Calculated properties

Compound, Method, Remark, Result
"aluminum-doped 4H-SiC with a doping concentration of 10^20.68 cm⁻³, grown at 1475 °C, an anion share of 1 and a hydrogen pressure of 10^0 bar", our DFT code (r²SCAN), "hydrogen from H2 or its compound with the anion, whichever gives it the lower chemical potential", log10 of the hole concentration in cm⁻³ 20.68; log10(compensating charge concentration [cm^-3]) 17.45; log₁₀ of the solute saturation concentration in cm⁻³ 19.89; supersaturation in energy terms 0.617 eV
"SnSe, doped with 10^19.08 cm⁻³ Na, grown at 310 °C with anion share 1", our DFT code (r²SCAN), -, log10 of the hole concentration in cm⁻³ 19.47; thermal ionisation energy of the acceptor 0.00104 eV; supersaturation in energy terms -0.184 eV
"As- and In-doped ZnTe (N_As = 10^20.6 cm⁻³, N_In = 10^20.5 cm⁻³, T_growth = 1000 °C, anion share = 0.25)", HSE (33% exact exchange) defect energies in mass action, -, log10 of the hole concentration in cm⁻³ 19.84; log₁₀ of the solute saturation concentration in cm⁻³ 20.55; supersaturation in energy terms 0.103 eV
"AlSb doped to 10^18.6 cm⁻³ with zinc, grown at 700 °C in 10^−1 bar of hydrogen with the anion chemical potential a fraction 1 of the way from the anion-poor to the anion-rich limit, and subsequently annealed at 450 °C", VASP (PBEsol with hybrid band edges), -, log10 of the hole concentration in cm⁻³ 18.59; log₁₀ of the solute saturation concentration in cm⁻³ 19.88; supersaturation in energy terms -0.494 eV
"annealed Ga-doped Si (Ga content 10^15.4 cm⁻³, growth temperature 1200 °C, hydrogen pressure during growth 10^0 bar, annealing temperature 600 °C)", VASP (PBEsol with hybrid band edges), -, log10 of the hole concentration in cm⁻³ 15.40; thermal ionisation energy of the acceptor 0.0431 eV; log10(compensating charge concentration [cm^-3]) 12.96
"GaSb doped to 10^19.38 cm⁻³ with zinc, grown at 700 °C in 10^−1 bar of hydrogen with the anion chemical potential a fraction 0.58 of the way from the anion-poor to the anion-rich limit, and subsequently annealed at 450 °C", VASP (PBEsol with hybrid band edges), -, log10 of the hole concentration in cm⁻³ 19.38; log₁₀ of the solute saturation concentration in cm⁻³ 20.36; supersaturation in energy terms -0.493 eV
"ZnTe grown at 800 °C with anion share 0.4, incorporating 10% CdTe and 10^18.2 arsenic atoms per cm³", HSE (33% exact exchange) defect energies in mass action, -, log10 of the hole concentration in cm⁻³ 18.01; log10(compensating charge concentration [cm^-3]) 14.02; supersaturation in energy terms -0.378 eV
10^16.91 cm⁻³ Be-doped GaAs from growth at 650 °C and anion share 0.1, our DFT code (r²SCAN), -, log10 of the hole concentration in cm⁻³ 16.91; log₁₀ of the solute saturation concentration in cm⁻³ 19.59; supersaturation in energy terms -0.869 eV
"BP doped to 10^16.3 cm⁻³ with beryllium, grown at 1100 °C in 10^−3 bar of hydrogen with the anion chemical potential a fraction 1 of the way from the anion-poor to the anion-rich limit, and subsequently annealed at 1100 °C", VASP (PBEsol with hybrid band edges), -, log10 of the hole concentration in cm⁻³ 16.24; log10(compensating charge concentration [cm^-3]) 15.2; supersaturation in energy terms -0.697 eV
"solid solution of 45 mol% AlAs in GaAs, Zn-doped at a level of 10^18.6 cm⁻³, grown under hydrogen (10^−3 bar, 520 °C, anion share 0.5) and thermally annealed at 350 °C", HSE (33% exact exchange) defect energies in mass action, -, log10 of the hole concentration in cm⁻³ 18.27; supersaturation in energy terms -0.0179 eV
"GaP doped to 10^18.3 cm⁻³ with zinc, grown at 800 °C in 10^−1.5 bar of hydrogen with the anion chemical potential a fraction 0.5 of the way from the anion-poor to the anion-rich limit, and subsequently annealed at 625 °C", HSE (33% exact exchange) defect energies in mass action, -, log10 of the hole concentration in cm⁻³ 18.15; supersaturation in energy terms -0.296 eV
"as-grown Ge:Ga (Ga concentration 10^19.84 cm⁻³, growth at 700 °C)", VASP (PBEsol with hybrid band edges), -, log10 of the hole concentration in cm⁻³ 19.84; supersaturation in energy terms -0.375 eV